linear response in PBEsol predicts that tetragonal ZrNbCN (space group P4/nmm) has an electron-phonon coupling λ of 0.95.
linear response in r2SCAN gives monoclinic VB₃ (space group C2/m) (spin-orbit: if heavy) an electron-phonon coupling λ of 0.21.